compound & case & method & remark & electric quadrupole coupling constant C_Q of the O-17 nucleus [MHz] \\
\hline
amorphous indium zinc oxide with an atomic In:Zn ratio of 5:1 & O atom (bonded to 3 In at 2.09 to 2.19 Å) (the higher in coupling of 2 such), defect-free, quenched sample 7 & r2SCAN with semicore states & such values missed their lab check; a learned potential made the glass & 3.70 \\
amorphous gallium zinc oxide with an atomic Ga:Zn ratio of 2:1 & O atom (bonded to 2 Ga and 1 Zn; 3.68 Å from the defect) at interstitial H (charge +1; as a hydroxyl; nearest metals Ga at 2.5 Å, Zn at 2.6 Å, Ga at 3.2 Å, Zn at 3.3 Å and Ga at 3.3 Å) & LAK on r2SCAN geometries & such values missed their lab check; a learned potential made the glass; includes a lasting rearrangement of the glass & 5.05 \\
a-In–Ga–Zn–O with cation ratio In:Ga:Zn = 3:1:1 & O atom (bonded to 2 In and 1 Zn; 3.02 Å from the defect) at an O vacancy with one H 3.9 Å away (charge -1; as H on metal; the missing O was bonded to 2 In and 1 Zn; the metals nearest to the vacant site are Ga at 1.1 Å, Zn at 1.8 Å, Zn at 2.0 Å, In at 3.3 Å and Zn at 3.4 Å) & LAK on r2SCAN geometries & such values missed their lab check; a learned potential made the glass; it may ionize in a larger cell; metals trap two of the electrons, and in HSE06 such forms are almost never as stable as charge +1; the sign means little, as η is near 1 & -4.53 \\
amorphous In-Ga-Zn oxide (In:Ga:Zn = 1:4:1) & O atom (bonded to 1 In, 2 Ga and 1 Zn at 1.84 to 2.34 Å), defect-free, quenched sample 5 & LAK on r2SCAN geometries & such values missed their lab check; a learned potential made the glass & -2.40 \\